Computed values

Calculations on the silver lead arsenide AgPbAs (No. 131) (under 1.5 GPa) with DFT-PBEsol yield a density of states N(E) averaged over approximately E_F ± 0.2 eV of 0.270 states/eV per atom.
Calculations on the strontium cobalt phosphide SrCo2P2 (No. 139) (uniaxial strain ∥ [001]: +1.6%) with DFT (r2SCAN) yield a density of states N(E) averaged over approximately E_F ± 0.2 eV of 0.586 states/eV per atom, a spin polarization near E_F of 35.59 % and a maximum local spin moment of 0.415 μB.
Calculations on layered double perovskite BaLaCo2O6 with DFT-PBE yield a density of states N(E) averaged over approximately E_F ± 0.2 eV of 0.823 states/eV per atom, a spin polarization near E_F of -75.71 % and a maximum local spin moment of 1.713 μB.
Calculations on NiCo5Pd2 (P3m1) with DFT-PBE yield a density of states N(E) averaged over approximately E_F ± 0.2 eV of 1.019 states/eV per atom, a spin polarization near E_F of -63.04 % and a maximum local spin moment of 1.881 μB.
With DFT (r2SCAN), we obtain for hcp Ru (P63/mmc) a density of states N(E) averaged over approximately E_F ± 0.2 eV of 0.786 states/eV per atom, an average electron speed at the Fermi level of 6.680 10⁵ m/s, an isotropic shear modulus μ (Hill approximation) of 212.4 GPa, an isotropic Young's modulus in the Voigt–Reuss–Hill (VRH) scheme of 527.3 GPa, a second-order elastic constant C11 of 613.4 GPa and a second-order elastic constant C12 of 192.6 GPa. Experiment gives it a shear modulus of 173 GPa (hcp), a Young's modulus of 422 GPa (annealed), a C11 of 562.6 GPa (hcp, single crystal, 298 K) and a C12 of 188 GPa (hcp, 300 K).
Calculations on ordered Ti0.5Zr0.5N (No. 187) (in the HfZrN2 lattice) with DFT (r2SCAN) yield a density of states N(E) averaged over approximately E_F ± 0.2 eV of 0.317 states/eV per atom and an average electron speed at the Fermi level of 3.751 10⁵ m/s.
With DFT (r2SCAN), we obtain for the gold tin antimonide AuSn8Sb (No. 21) (under 8 GPa) a density of states N(E) averaged over approximately E_F ± 0.2 eV of 0.461 states/eV per atom.
Calculations on TiW4 intermetallic (No. 69) with WC yield a density of states N(E) averaged over approximately E_F ± 0.2 eV of 0.685 states/eV per atom.